HfV2WO10 (P4) was studied in hybrid DFT (HSE06), where its theoretical smallest direct gap equals 2.629 eV.